{"formula": "Cu4NiPt4", "case": "thin film exposing the (001) face, ~7 Å thick, indexed on the ordered crystal's axes, outermost Cu replaced by Ag", "xc": "r2SCAN", "density of states within about 0.2 eV of the Fermi level [states/eV per atom]": 0.922}
{"formula": "Sc5SiSe4(100)", "sg": "I4/m", "case": "12.8 Å thick film", "xc": "HSEsol", "density of states within about 0.2 eV of the Fermi level [states/eV per atom]": 0.448}
{"formula": "CaNi2In2", "sg": "C2/m", "case": "(010) surface, 6.0 Å film", "xc": "PBEsol", "density of states within about 0.2 eV of the Fermi level [states/eV per atom]": 0.662}
{"formula": "TiZrSi(100)", "sg": "P4/nmm", "case": "3.8 Å thick film", "xc": "BEEF-vdW", "density of states within about 0.2 eV of the Fermi level [states/eV per atom]": 1.627}
{"formula": "WYO4", "sg": "Cmmm", "xc": "LDA", "density of states within about 0.2 eV of the Fermi level [states/eV per atom]": 0.436}
{"formula": "AuAl", "sg": "P4/nmm", "case": "(001) surface, 15.8 Å film", "xc": "r2SCAN", "density of states within about 0.2 eV of the Fermi level [states/eV per atom]": 0.227}
{"formula": "Y2C", "case": "thin film exposing the (11-20) face, approx. thickness 7 Å, Lu instead of the outermost Y", "xc": "LDA", "density of states within about 0.2 eV of the Fermi level [states/eV per atom]": 0.839}
{"formula": "NiSrSi2", "case": "thin film exposing the (11-20) face, ~10 Å thick, indexed on the ordered crystal's axes", "xc": "r2SCAN-L", "remark": "doubtful", "density of states within about 0.2 eV of the Fermi level [states/eV per atom]": 0.484}
{"formula": "Ta3Au2", "sg": "I4/mmm", "case": "(001) surface, 15.2 Å film", "xc": "PBEsol", "density of states within about 0.2 eV of the Fermi level [states/eV per atom]": 0.745}
{"formula": "MgAg2Cu", "sg": "I-4m2", "case": "(100) surface, 7.9 Å film", "xc": "r2SCAN", "density of states within about 0.2 eV of the Fermi level [states/eV per atom]": 0.301}
{"formula": "CuRhZrSi2", "sg": "I-4m2", "xc": "LDA", "density of states within about 0.2 eV of the Fermi level [states/eV per atom]": 0.510}
{"formula": "InZn2LaMg(100)", "sg": "I-4m2", "case": "6.6 Å thick film", "xc": "HSE12+SOC", "remark": "doubtful", "density of states within about 0.2 eV of the Fermi level [states/eV per atom]": 0.584}
{"formula": "Al2Ni2Sc", "sg": "P4/nmm", "xc": "r2SCAN", "density of states within about 0.2 eV of the Fermi level [states/eV per atom]": 0.588}
{"formula": "Ru3Ir", "sg": "Imm2", "case": "(100) surface, 5.4 Å film", "xc": "LDA", "density of states within about 0.2 eV of the Fermi level [states/eV per atom]": 1.475}
{"formula": "Zr2HfSe2Te4", "sg": "Cm", "case": "2D sheet, 2L", "xc": "LDA", "density of states within about 0.2 eV of the Fermi level [states/eV per atom]": 0.230}
{"formula": "Ir8W(001)", "sg": "I4/mmm", "case": "5.8 Å thick film", "xc": "LDA", "density of states within about 0.2 eV of the Fermi level [states/eV per atom]": 1.290}
{"formula": "TiNbCN", "sg": "I41md", "xc": "r2SCAN+SOC", "density of states within about 0.2 eV of the Fermi level [states/eV per atom]": 0.331}
{"formula": "GaMn2Ge(100)", "sg": "I4mm", "case": "4.1 Å thick film", "xc": "PBEsol", "remark": "doubtful", "density of states within about 0.2 eV of the Fermi level [states/eV per atom]": 0.631, "spin polarisation near the Fermi level [%]": -23.10, "largest spin moment on one atom [μB]": 3.389}
{"formula": "Al3CuRu2(010)", "sg": "Cmmm", "case": "6.2 Å thick film", "xc": "r2SCAN", "density of states within about 0.2 eV of the Fermi level [states/eV per atom]": 0.412}
{"formula": "RuMnCrAs", "sg": "F-43m", "xc": "r2SCAN", "density of states within about 0.2 eV of the Fermi level [states/eV per atom]": 0.446, "mean Fermi velocity [10⁵ m/s]": 3.010, "spin polarisation near the Fermi level [%]": 75.79, "largest spin moment on one atom [μB]": 3.885}
{"formula": "Rh2Sn", "sg": "Pnma", "case": "(001) surface, 16.0 Å film", "xc": "SOGGA", "density of states within about 0.2 eV of the Fermi level [states/eV per atom]": 0.899}
{"formula": "AgIn", "sg": "P6/mmm", "xc": "OFR2", "density of states within about 0.2 eV of the Fermi level [states/eV per atom]": 0.382}
{"formula": "PdScSi(11-20)", "sg": "P-6m2", "case": "8.4 Å thick film", "xc": "r2SCAN+SOC", "density of states within about 0.2 eV of the Fermi level [states/eV per atom]": 0.385}
{"formula": "In7Pd2Ca", "sg": "I4/mmm", "xc": "rev-vdW-DF2", "density of states within about 0.2 eV of the Fermi level [states/eV per atom]": 0.356}